Computed values

PdCuSn$_8$ (C222, orthorhombic)
functional: GGA-PBE
DOS within ~0.2 eV of E$_F$: 0.398 states/eV per atom

Co$_2$Sn (P6$_3$/mmc, hexagonal), P = 6 GPa
functional: GGA-PBEsol
DOS within ~0.2 eV of E$_F$: 1.525 states/eV per atom
spin polarization near the Fermi level: -52.55 %
highest spin magnetic moment among all atomic sites: 0.803 Bohr magnetons

MnFePt$_2$ (I-4m2, tetragonal), under uniaxial strain of -1% in the [001] direction
functional: LDA (VWN)
DOS within ~0.2 eV of E$_F$: 0.820 states/eV per atom
average v$_F$: 2.832 10⁵ m/s
spin polarization near the Fermi level: 56.68 %
highest spin magnetic moment among all atomic sites: 3.353 Bohr magnetons

Sn (tin) (Ia-3, cubic), +2% axial strain along [001] at fixed cross-section
functional: GGA-PBEsol
DOS within ~0.2 eV of E$_F$: 0.305 states/eV per atom
total energy per atom referenced to zero strain: 2.517 meV/atom
σ (uniaxial, tension positive): 1.255 GPa

CrMoN2 (P3m1), on the lattice of WMoN2
functional: r2SCAN+rVV10
DOS within ~0.2 eV of E$_F$: 0.279 states/eV per atom
spin polarization near the Fermi level: 17.84 %
highest spin magnetic moment among all atomic sites: 2.300 Bohr magnetons

ordered Hf$_{0.5}$Zr$_{0.25}$Ti$_{0.25}$N (P2/m, monoclinic), -0.5% equibiaxial strain in (001)
functional: GGA-PBE
DOS within ~0.2 eV of E$_F$: 0.371 states/eV per atom

Pd2Ni2GeSi3 (Pm), +0.75% biaxial strain in the (001) plane
functional: GGA-PBEsol
DOS within ~0.2 eV of E$_F$: 0.315 states/eV per atom
total energy per atom referenced to zero strain: 0.995 meV/atom
mean in-plane normal stress in the tension-positive convention: 1.732 GPa

ordered HfGe$_{0.5}$Si$_{1.5}$ (C2, monoclinic)
functional: r²SCAN
DOS within ~0.2 eV of E$_F$: 0.283 states/eV per atom

SnBeTe$_2$ (R-3m, rhombohedral), P = 3 GPa
functional: GGA-PBEsol
DOS within ~0.2 eV of E$_F$: 0.279 states/eV per atom
average v$_F$: 7.241 10⁵ m/s

Mn$_3$NiN (manganese nickel nitride) (P4/mmm, tetragonal)
functional: rev-vdW-DF2
DOS within ~0.2 eV of E$_F$: 0.903 states/eV per atom
spin polarization near the Fermi level: 52.80 %
highest spin magnetic moment among all atomic sites: 3.189 Bohr magnetons

Al$_3$PNSb (P3m1, trigonal)
functional: GGA-PBEsol
DOS within ~0.2 eV of E$_F$: 0.288 states/eV per atom

Mo$_2$N (dimolybdenum nitride) (R-3m, rhombohedral), in the Ti$_2$N lattice
functional: SCAN
DOS within ~0.2 eV of E$_F$: 0.590 states/eV per atom
average v$_F$: 4.907 10⁵ m/s